formula; space group; method; remark; bulk/shear modulus ratio; speed of longitudinal sound waves [km s⁻¹]; shear wave velocity [km s⁻¹]; average acoustic velocity [km s⁻¹]; Debye temperature θ_D [K]; amorphous limit of the lattice thermal conductivity [W/m·K]
SnIn₄Mg₁₅; P4/mmm; r²SCAN; metallic, and in good metals electrons carry most of the heat; 1.91; 4.68; 2.60; 2.90; 307; 0.70